{"compound": "CuBe4Cd3Sn8P16", "space_group": "I-4", "method": "r²SCAN", "net moment [μB per atom]": 0.0}
{"compound": "hafnium tantalum boride HfTaB4", "space_group": "#191", "system": "(10-12)-oriented surface", "method": "BEEF-vdW, on RPBE's structures", "adsorption energy of H by BEEF-vdW [eV]": -0.62}